r2SCAN+rVV10 run on amorphous Al53Si34Y13 oxide (remark: a learned potential made the glass) finished: density = 3.13 g/cm³